Computed values

| Crystal | Case | Method | Remark | Result |
|---|---|---|---|---|
| a-SiO2 with an OH site density of 4.1 sites/nm² | reaction CCTBA → Co2(CO)5(C6H10)* + CO (CCTBA = dicobalt hexacarbonyl tert-butylacetylene), supercell area of 1.45 nm² | ωB97M-V//r2SCAN+rVV10 | r2SCAN+rVV10 missed its lab check on barriers; a lower path may exist; its electronic state is in doubt; one patch of a glass that a learned potential made; the saddle may be that of another motion; the slab has a lower form | activation barrier (from the adsorbed state) 1.53 eV; transition-state energy (relative to the separated reactants) 0.37 eV |
| otherwise H-saturated Si(001)(2×1) containing SB steps without rebonding | reaction Br* + H* → HBr(g) (recombinative desorption) at two neighbouring atoms of a step's edge (Ge-Br and Ge-H), surface supercell of 4.73 nm² | r2SCAN+rVV10 | this method missed its lab check on barriers; a spin crossing wasn't calculated; a state with two lone dangling bonds may have a lower, spin-polarized form; the saddle may be that of another motion | activation barrier 2.42 eV; reverse barrier (from the adsorbed products) 0.03 eV |